Simulation summary

Q: What does transition-state theory on optB88-vdW//r2SCAN+rVV10 (no better than guessing on published processes) give for the initial uptake of tris(acetylacetonato)rhodium with no inhibitor on bare (100)-oriented TiN relative to amorphous Si3N4 with surface group densities of 4.3 nm⁻² for NH2 and 4.3 nm⁻² for NH (10 Pa precursor partial pressure) (remark: r2SCAN+rVV10 missed its lab check on sticking probabilities; first steps on ideal surfaces, not a film's selectivity; one patch of a glass that a learned potential made; the slab has a lower form; this approach missed its lab check on selectivity; uptake on Si3N4 may be too low; uptake on TiN(100) may be too high)?
A: The log₁₀(r(TiN(100))/r(Si3N4)), T = 150 °C is 11.8, the log₁₀(r(TiN(100))/r(Si3N4)), T = 250 °C is 10.7 and the log₁₀(r(TiN(100))/r(Si3N4)), T = 350 °C is 10.1.